Computed values

According to HSE06, Zn at the Rh position in RuRhCo (P3m1, #156) (substituted fraction x = 1/9) has a maximum site-projected spin moment of 2.240 μB.
According to HSE06, BaVF6 (R-3, #148) has a maximum site-projected spin moment of 0.954 μB.
According to r2SCAN, FeCo3Ga2 (P4/mmm) (remark: doubtful) has a maximum site-projected spin moment of 3.091 μB.
According to r2SCAN, Gd2Ti2O7 pyrochlore has a maximum site-projected spin moment of 6.896 μB. In experiments on Gd2Ti2O7 (Fd-3m), the ordered moment is 1.9 μB (pyrochlore, for Gd, 0.25 K, less ordered Gd sublattice (1/4 of sites), 4-k model, neutron diffraction).
According to rMGGAC, Zr at the Al position (site 1 of 2) in SrAl4O7 (C2/c, #15) (substituted fraction x = 1/8) (remark: doubtful: differences from other cells or methods may come from unequal k-meshes, smearings or other settings) has a maximum site-projected spin moment of 0.508 μB.
At the HSE06 level, the (11-20) surface plane of InNiO3 (R3c, #161) (10.4 Å thick film) shows a maximum site-projected spin moment of 1.102 μB.
According to r2SCANh, vanadium at the Hf position in HfTe5 (Cmcm, #63) (substituted fraction x = 1/6) has a maximum site-projected spin moment of 2.193 μB.
At the HISS level, the (0 1 0) surface plane of Cu2V2O7 (Fdd2, #43) (15.2 Å thick film) (remark: not the ground state) shows a maximum site-projected spin moment of 0.803 μB.